Computed values

aqueous [Ru(NH3)6]³⁺ ion, octahedral, S = 1/2
functional: ωB97M-V/SMD//B3LYP-D4 with no outer waters
HOMO energy: -10.002 eV
LUMO energy (may be a diffuse state): -1.387 eV
continuum solvation energy: -1793.8 kJ/mol
dipole moment (about the center of mass): 0.01 D

C2H4O2S (solvent: water), singlet, protonated at carboxyl O and thiol S; ligand, in any protonation state: thioglycolate
functional: ωB97M-V/SMD//B3LYP-D4 with no outer waters
HOMO energy: -9.389 eV
LUMO energy (may be a diffuse state): 0.869 eV
continuum solvation energy: -35.9 kJ/mol
dipole moment: 3.49 D

HNO2 (solvent: water), singlet, protonated at O; ligand, in any protonation state: nitrite
functional: ωB97M-V/SMD//B3LYP-D4 with no outer waters
HOMO energy: -10.624 eV
LUMO energy (may be a diffuse state): 0.351 eV
continuum solvation energy: -12.7 kJ/mol
dipole moment: 3.28 D

[Ni(NH2OH)3(H2O)3]²⁺ complex in water, octahedral, triplet, ligand bound by 3 amine N, protonated at O on N ×3; ligand, in any protonation state: hydroxylamine
functional: ωB97M-V/SMD//B3LYP-D4 with no outer waters
HOMO energy: -10.239 eV
LUMO energy (may be a diffuse state): 0.572 eV
continuum solvation energy: -838.7 kJ/mol
dipole moment (about the center of mass): 3.37 D

[Sc(C3H2O4)(H2O)4]⁺ cation in water, octahedral, singlet, ligand bound by 2 carboxyl O; ligand, in any protonation state: malonate
functional: ωB97M-V/SMD//B3LYP-D4 with no outer waters
HOMO energy: -10.144 eV
LUMO energy (may be a diffuse state): 0.402 eV
continuum solvation energy: -525.2 kJ/mol
dipole moment (about the center of mass): 27.11 D

aqueous [Hf(H3SiO4)2(OH)2(H2O)2], octahedral, singlet, ligand bound by 2 O, protonated at O ×6; ligand, in any protonation state: silicate
functional: ωB97M-V/SMD//B3LYP-D4 with no outer waters
HOMO energy: -10.806 eV
LUMO energy (may be a diffuse state): 0.412 eV
continuum solvation energy: -260.4 kJ/mol
dipole moment: 19.96 D

[Ta(O2)(OH)3(H2O)2](aq), distorted pentagonal bipyramidal, singlet, ligand bound by 2 O; ligand, in any protonation state: peroxide
functional: ωB97M-V/SMD//B3LYP-D4 with no outer waters
HOMO energy: -9.438 eV
LUMO energy (may be a diffuse state): 0.624 eV
continuum solvation energy: -262.6 kJ/mol
dipole moment: 20.00 D

aqueous [Fe(CH4N2O)(H2O)5]³⁺ ion, octahedral, sextet, ligand bound by 1 carbonyl O; ligand, in any protonation state: urea
functional: ωB97M-V/SMD//B3LYP-D4 with no outer waters
HOMO energy: -10.773 eV
LUMO energy (may be a diffuse state): -2.420 eV
continuum solvation energy: -1794.3 kJ/mol
dipole moment (about the center of mass): 7.67 D

[Zn(C4H4O5)(H2O)5](aq), octahedral, singlet, ligand bound by 1 carboxyl O, protonated at alcohol O; ligand, in any protonation state: L-malate
functional: ωB97M-V/SMD//B3LYP-D4 with no outer waters
HOMO energy: -9.827 eV
LUMO energy (may be a diffuse state): 0.444 eV
continuum solvation energy: -243.0 kJ/mol
dipole moment: 20.12 D

[AsCl2(OH)2]⁻ dissolved in water, seesaw, S = 0
functional: ωB97M-V/SMD//B3LYP-D4 with no outer waters
HOMO energy: -8.920 eV
LUMO energy (may be a diffuse state): 0.967 eV
continuum solvation energy: -217.3 kJ/mol
dipole moment (about the center of mass): 1.83 D

[MoO2(C6H5O)(OH)(H2O)2](aq), distorted octahedral, singlet, ligand bound by 1 phenolic O; ligand, in any protonation state: phenolate
functional: ωB97M-V/SMD//B3LYP-D4 with no outer waters
HOMO energy: -8.652 eV
LUMO energy (may be a diffuse state): 0.079 eV
continuum solvation energy: -144.1 kJ/mol
dipole moment: 13.80 D

[Hf(NH3)(OH)2(H2O)5]²⁺ complex in water, CN 8 dodecahedron, mult. = 1
functional: ωB97M-V/SMD//B3LYP-D4 with no outer waters
HOMO energy: -10.912 eV
LUMO energy (may be a diffuse state): 0.379 eV
continuum solvation energy: -962.2 kJ/mol
dipole moment (about the center of mass): 14.27 D

aqueous [Al(OH)4]⁻, tetrahedral, singlet
functional: ωB97M-V/SMD//B3LYP-D4 with no outer waters
HOMO energy: -10.343 eV
LUMO energy (may be a diffuse state): 0.664 eV
continuum solvation energy: -310.9 kJ/mol
dipole moment (about the center of mass): 5.08 D

[Ti(NH3)(OH)4](aq), trigonal bipyramidal, S = 0
functional: ωB97M-V/SMD//B3LYP-D4 with no outer waters
HOMO energy: -10.937 eV
LUMO energy (may be a diffuse state): 0.644 eV
continuum solvation energy: -111.9 kJ/mol
dipole moment: 7.57 D

[Hf(SO4)(H2O)7]²⁺ complex in water, square antiprismatic, singlet, ligand bound by 1 sulfuryl O; ligand, in any protonation state: sulfate
functional: ωB97M-V/SMD//B3LYP-D4 with no outer waters
HOMO energy: -10.468 eV
LUMO energy (may be a diffuse state): 0.293 eV
continuum solvation energy: -1252.6 kJ/mol
dipole moment (about the center of mass): 35.41 D

aqueous species MoO(OH)5²⁻, distorted octahedral, S = 1/2
functional: ωB97M-V/SMD//B3LYP-D4 with no outer waters
HOMO energy: -7.834 eV
LUMO energy (may be a diffuse state): 0.939 eV
continuum solvation energy: -931.7 kJ/mol
dipole moment (about the center of mass): 4.07 D

aqueous [Ca(HO2)(H2O)6]⁺, distorted dodecahedral, singlet, ligand bound by 1 O and 1 OH, protonated at coordinated O; ligand, in any protonation state: peroxide
functional: ωB97M-V/SMD//B3LYP-D4 with no outer waters
HOMO energy: -9.054 eV
LUMO energy (may be a diffuse state): 0.406 eV
continuum solvation energy: -401.0 kJ/mol
dipole moment (about the center of mass): 13.57 D

aqueous species SiO2(C6H4NO2)(OH)²⁻, distorted tetrahedral, singlet, ligand bound by 1 ring N; ligand, in any protonation state: picolinate
functional: ωB97M-V/SMD//B3LYP-D4 with no outer waters
HOMO energy: -9.001 eV
LUMO energy (may be a diffuse state): 0.449 eV
continuum solvation energy: -944.1 kJ/mol
dipole moment (about the center of mass): 22.70 D

aqueous [Al(C2H7O7P2)(H2O)4]²⁺, octahedral, singlet, ligand bound by 2 phosphoryl O, protonated at alcohol O and phosphoryl O ×3; ligand, in any protonation state: 1-hydroxyethane-1,1-diphosphonate
functional: ωB97M-V/SMD//B3LYP-D4 with no outer waters
HOMO energy: -10.630 eV
LUMO energy (may be a diffuse state): 0.319 eV
continuum solvation energy: -943.0 kJ/mol
dipole moment (about the center of mass): 24.68 D

[Hg(CH3N5)(OH)(H2O)2]⁺ cation in water, distorted seesaw, singlet, ligand bound by 1 ring N, protonated at ring N; ligand, in any protonation state: 5-aminotetrazolate
functional: ωB97M-V/SMD//B3LYP-D4 with no outer waters
HOMO energy: -9.902 eV
LUMO energy (may be a diffuse state): 0.341 eV
continuum solvation energy: -343.8 kJ/mol
dipole moment (about the center of mass): 16.53 D

aqueous [IrCl(H2O)5]³⁺ ion, octahedral, S = 1/2
functional: ωB97M-V/SMD//B3LYP-D4 with no outer waters
HOMO energy: -11.339 eV
LUMO energy (may be a diffuse state): -4.148 eV
continuum solvation energy: -2097.5 kJ/mol
dipole moment (about the center of mass): 16.84 D

[Ni(NO3)(OH)(H2O)4](aq), octahedral, triplet, ligand bound by 1 O; ligand, in any protonation state: nitrate
functional: ωB97M-V/SMD//B3LYP-D4 with no outer waters
HOMO energy: -9.575 eV
LUMO energy (may be a diffuse state): 0.606 eV
continuum solvation energy: -156.1 kJ/mol
dipole moment: 7.39 D

aqueous [Ru(NH2OH)(H2O)5]²⁺, octahedral, singlet, ligand bound by 1 amine N, protonated at O on N; ligand, in any protonation state: hydroxylamine
functional: ωB97M-V/SMD//B3LYP-D4 with no outer waters
HOMO energy: -8.407 eV
LUMO energy (may be a diffuse state): 0.385 eV
continuum solvation energy: -879.4 kJ/mol
dipole moment (about the center of mass): 4.34 D

[Au(OH)4]⁻ dissolved in water, S = 0 state in square-planar geometry
functional: ωB97M-V/SMD//B3LYP-D4 with no outer waters
HOMO energy: -9.711 eV
LUMO energy (may be a diffuse state): 0.301 eV
continuum solvation energy: -293.2 kJ/mol
dipole moment (about the center of mass): 5.33 D

aqueous [Cu(NCS)(H2O)3], distorted tetrahedral, singlet, ligand bound by 1 N; ligand, in any protonation state: thiocyanate
functional: ωB97M-V/SMD//B3LYP-D4 with no outer waters
HOMO energy: -8.099 eV
LUMO energy (may be a diffuse state): 0.549 eV
continuum solvation energy: -139.2 kJ/mol
dipole moment: 17.19 D

aqueous [Au(NH3)(H2O)3]³⁺ ion, S = 0 state in square-planar geometry
functional: ωB97M-V/SMD//B3LYP-D4 with no outer waters
HOMO energy: -13.829 eV
LUMO energy (may be a diffuse state): -2.822 eV
continuum solvation energy: -2116.1 kJ/mol
dipole moment (about the center of mass): 2.79 D

[PtCl5(H2O)]⁻ dissolved in water, singlet state, octahedral geometry
functional: ωB97M-V/SMD//B3LYP-D4 with no outer waters
HOMO energy: -9.880 eV
LUMO energy (may be a diffuse state): -1.309 eV
continuum solvation energy: -230.9 kJ/mol
dipole moment (about the center of mass): 7.73 D